* CdPtSn (F-43m): GGA-PBE density ρ 10.53 g/cm3, energy above the lowest-energy combination of other phases 0 meV per atom, atomisation energy per atom 3.55 eV atom⁻¹, DOS at E_F 0.43 per eV per atom